First-principles data

Formula & Symmetry & Case & measured & Theory & Remark & Result \\
\hline
hexagonal silicon(IV) oxide (SiO$_{2}$) & P6$_{2}$22, #180 & under uniaxial strain of -3% in the [1$\bar{1}$00] direction & unstrained SiO2 (high-quartz, P6222): a = 5.038, c = 5.46 Å; unstrained SiO2 (β-quartz, P6222): density = 2.53 g/cm³ (high-temperature phase) & DFT-PBEsol & - & lattice constant a 4.977 Å; lattice constant c 5.652 Å; density 2.427 g/cm³; mean distance to the nearest neighbour 1.613 Å; shortest distance from O to its first shell of neighbours 1.612 Å; longest distance from O to its first shell of neighbours 1.617 Å \\
tetragonal WRu & P4/mmm, #123 & - & - & DFT-PBE & - & lowest optical phonon at the zone centre (negative if imaginary) 138.1 cm⁻¹ \\
tetragonal Ba$_{2}$VRuO$_{6}$ & P4/mmm, #123 & - & - & PET-OMat-S (machine-learned potential) & without LO-TO splitting & highest zone-center phonon frequency 583 cm⁻¹ \\
tetragonal TaW$_{6}$ & I4/mmm, #139 & - & - & GFN1-xTB (tight binding) & - & elastic constant C44 181.7 GPa \\